{"formula": "La3Cu4Sn4", "sg": "#71", "xc": "r2SCAN", "density of states at the Fermi level [per eV per atom]": 0.25}
{"formula": "NaGaH3", "sg": "#14", "xc": "r2SCAN", "modulus of the gallium nuclear quadrupole coupling e²Qq/h [MHz]": 18.4, "highest zero-field quadrupole resonance frequency of the Ga nuclei [MHz]": 10.3}
{"formula": "TiTa5Ir2", "sg": "#115", "xc": "r2SCAN", "C11 [GPa]": 490, "C12 [GPa]": 129, "C13 [GPa]": 130, "C33 [GPa]": 470, "C44 [GPa]": 98.4, "C66 [GPa]": 99.8}
{"formula": "Li2BaMg2Si2", "sg": "#166", "xc": "r2SCAN", "n(Ba 5p) per atom summed over filled states": 6.0, "DOS-weighted average of E − E_F over occupied Ba 5p states [eV]": -13.96, "n(Si 3p) per atom summed over filled states": 4.4, "DOS-weighted average of E − E_F over occupied Si 3p states [eV]": -1.76}